Calculated properties

Si3H8* → SiH3SiH2SiH2* + H* on Ru/Si-terminated RuSi(110) with the CsCl structure
functional: rev-vdW-DF2
remark: the surface itself rearranges; it probably has a faster way to split
length of the breaking Si-H bond in the transition state: 2.35 Å
abs(ν_imag) at the TS, rigid slab: 108 cm⁻¹
net adsorbate charge at the transition state from Bader analysis: 0.15 e
ΔZPE‡ (forward): -0.05 eV

the reaction SiHBr2* → SiBr2* + H* on Si-terminated tetragonal WSi2(112)
functional: rev-vdW-DF2
length of the breaking Si-H bond in the transition state: 1.64 Å
abs(ν_imag) at the TS, rigid slab: 32 cm⁻¹
net adsorbate charge at the transition state from Bader analysis: -0.33 e
ΔZPE‡ (forward): -0.06 eV

SiH2OCH(CH3)2(a) → SiHOCH(CH3)2(a) + H(a) on the Si-terminated (111) face of TiSi2, Strukturbericht C54
functional: rev-vdW-DF2
length of the breaking Si-H bond in the transition state: 1.91 Å
abs(ν_imag) at the TS, rigid slab: 434 cm⁻¹
net adsorbate charge at the transition state from Bader analysis: -0.29 e
ΔZPE‡ (forward): -0.08 eV

cleavage of hydrogen from surface-bound Si3H8, with SiH3SiH2SiH2 and H both staying adsorbed, on Mo3Si(110) terminated by silicon
functional: rev-vdW-DF2
remark: it probably has a faster way to split
length of the breaking Si-H bond in the transition state: 2.36 Å
abs(ν_imag) at the TS, rigid slab: 440 cm⁻¹
net adsorbate charge at the transition state from Bader analysis: -0.58 e
ΔZPE‡ (forward): -0.06 eV

dissociation of adsorbed SiH into adsorbed H and Si on Mo(110) with 10.7 preadsorbed F atoms per nm², 1.12 nm² surface supercell
functional: rev-vdW-DF2
remark: the layer has a lower arrangement that the search missed; the layer rearranges into a higher form than its reference, and a lower one may exist; the saddle is mainly another motion than the bond's breaking
length of the breaking Si-H bond in the transition state: 1.76 Å
abs(ν_imag) at the TS, rigid slab: 182 cm⁻¹
net adsorbate charge at the transition state from Bader analysis: -0.32 e
ΔZPE‡ (forward): -0.06 eV

the reaction SiHF3* → SiF3* + H* on Co/Si-terminated CoSi(100)
functional: rev-vdW-DF2
length of the breaking Si-H bond in the transition state: 2.23 Å
abs(ν_imag) at the TS, rigid slab: 321 cm⁻¹
net adsorbate charge at the transition state from Bader analysis: -0.25 e
ΔZPE‡ (forward): -0.06 eV

the reaction SiH2N(C(CH3)(NCH3))(CH3)* → SiHN(C(CH3)(NCH3))(CH3)* + H* on Cu(111)
functional: rev-vdW-DF2
length of the breaking Si-H bond in the transition state: 2.21 Å
abs(ν_imag) at the TS, rigid slab: 594 cm⁻¹
net adsorbate charge at the transition state from Bader analysis: -0.03 e
ΔZPE‡ (forward): -0.10 eV

the reaction SiHBr* → SiBr* + H* on Si-terminated TaSi2(10-12)
functional: rev-vdW-DF2
length of the breaking Si-H bond in the transition state: 1.98 Å
abs(ν_imag) at the TS, rigid slab: 346 cm⁻¹
net adsorbate charge at the transition state from Bader analysis: -0.52 e
ΔZPE‡ (forward): -0.06 eV

Ni/Si-terminated NiSi(111): SiHOC(CH3)(CHC(CH3)(O))* -> SiOC(CH3)(CHC(CH3)(O))* + H*
functional: rev-vdW-DF2
remark: the saddle has no imaginary mode on a rigid slab; the saddle is mainly another motion than the bond's breaking
length of the breaking Si-H bond in the transition state: 1.52 Å
net adsorbate charge at the transition state from Bader analysis: -2.28 e
ΔZPE‡ (forward): -0.04 eV

the reaction SiH3Br* → SiH2Br* + H* on Si-terminated tetragonal MoSi2(112)
functional: rev-vdW-DF2
length of the breaking Si-H bond in the transition state: 1.74 Å
abs(ν_imag) at the TS, rigid slab: 66 cm⁻¹
net adsorbate charge at the transition state from Bader analysis: -0.36 e
ΔZPE‡ (forward): -0.05 eV

reaction SiH* → H* + Si* on Si-terminated CoSi2(111)
functional: rev-vdW-DF2
length of the breaking Si-H bond in the transition state: 1.60 Å
abs(ν_imag) at the TS, rigid slab: 530 cm⁻¹
net adsorbate charge at the transition state from Bader analysis: 0.03 e
ΔZPE‡ (forward): -0.08 eV

step c-[CH(SiH)CHCHCHCH](ad) → c-[CH(Si)CHCHCHCH](ad) + H(ad) on the Si-terminated (011) facet of IrSi (b < a < c)
functional: rev-vdW-DF2
length of the breaking Si-H bond in the transition state: 2.23 Å
abs(ν_imag) at the TS, rigid slab: 310 cm⁻¹
net adsorbate charge at the transition state from Bader analysis: -0.31 e
ΔZPE‡ (forward): -0.05 eV

the reaction SiH2F* → SiHF* + H* on Si-terminated Mo5Si3(110)
functional: rev-vdW-DF2
remark: the barrier may be too low, as DFT didn't follow the whole path
length of the breaking Si-H bond in the transition state: 1.82 Å
abs(ν_imag) at the TS, rigid slab: 71 cm⁻¹
net adsorbate charge at the transition state from Bader analysis: -0.20 e
ΔZPE‡ (forward): -0.06 eV